Simulation summary

BaSrTi2O6 (I4mm) was studied in SevenNet-0 (machine-learned potential) (remark: doubtful: the cell and its end members may not have kept one structure), where its energy of mixing from BaTiO3 and SrTiO3 in the P4mm structure equals 9.231 meV/atom.